removal of one oxygen atom from an isolated IrOBr4 molecule to leave IrBr4 by B2GP-PLYP-D3(BJ)//ωB97X-D3(BJ) (remark: not checked against measurements; a ground state's spin is unsure) -> BDE at 0 K 3.26 eV
gas-phase dissociation SnMe(NMe2) → Sn(NMe2) + CH3 by B2GP-PLYP-D3(BJ)//ωB97X-D3(BJ) (remark: not checked against measurements) -> BDE at 0 K 2.39 eV
the gas-phase dissociation AlMe2(CH2Ph) → AlMe(CH2Ph) + CH3 by B2GP-PLYP-D3(BJ)//ωB97X-D3(BJ) (remark: not checked against measurements) -> BDE at 0 K 3.46 eV
gas-phase dissociation EtCOOH → C2H5 + HOCO, parent molecule: propionic acid by B2GP-PLYP-D3(BJ)//ωB97X-D3(BJ) (remark: not checked against measurements) -> BDE at 0 K 3.92 eV
the gas-phase dissociation MoO2Cl2(py) → MoO2Cl2 + pyridine, py: pyridine by r²SCAN-D4//ωB97X-D3(BJ) (remark: not checked against measurements) -> BDE at 0 K 0.79 eV
the gas-phase dissociation Pd(acac)2 → Pd(acac) + acac, acac: acetylacetonato by ωB97M-V//ωB97X-D3(BJ) (remark: not checked against measurements) -> BDE at 0 K 3.32 eV
CoI(CO)2 + CO dissociation channel of the isolated CoI(CO)3 molecule by r²SCAN-D4//ωB97X-D3(BJ) (remark: not checked against measurements; a ground state's spin is unsure) -> BDE at 0 K 1.29 eV
removal of one iodine atom from an isolated TiClI molecule to leave TiCl by PBE0-D3(BJ)//ωB97X-D3(BJ) (remark: not checked against measurements) -> BDE at 0 K 3.56 eV
gas-phase dissociation SiMe3(OH) → SiMe3 + OH by PBE0-D3(BJ)//ωB97X-D3(BJ) (remark: not checked against measurements) -> BDE at 0 K 5.35 eV
removal of one bromine atom from an isolated RuBr2 molecule to leave RuBr by B2GP-PLYP-D3(BJ)//ωB97X-D3(BJ) (remark: not checked against measurements; includes a large, rough spin-orbit shift) -> BDE at 0 K 3.30 eV
removal of one chlorine atom from an isolated HfCl2Br molecule to leave HfClBr by r²SCAN-D4//ωB97X-D3(BJ) (remark: not checked against measurements) -> BDE at 0 K 5.41 eV
the gas-phase dissociation CF2I → CF2 + I by r²SCAN-D4//ωB97X-D3(BJ) (remark: not checked against measurements) -> BDE at 0 K 1.18 eV